Calculated properties

TASK gives N interstitial near the amorphous HfO2/amorphous In3GaZn2O8 interface (0.6 Å into the amorphous In3GaZn2O8 from interface 2, bonded to 2 O at charge +3, bonded to 2 Hf + 1 In + 1 O at charge -1) (remark: one site in one model; the glass itself may hold the carrier; includes a wider rearrangement of the stack; not converged with the cell's size; the same calculation in HSE06 missed its lab check) a (+3/+2) charge transition level above the VBM of amorphous In3GaZn2O8 of 1.22 eV, a (+2/+1) charge transition level above the VBM of amorphous In3GaZn2O8 of 1.22 eV and a (+1/0) charge transition level above the VBM of amorphous In3GaZn2O8 of 0.39 eV.